formula & symmetry & case & functional & lowest zone-centre optic mode frequency (negative when imaginary) [1/cm] \\
\hline
Co₃Fe₂Pd & #99 & keeping the Fe₂Co₃Ni lattice & r2SCAN meta-GGA & 88.05 \\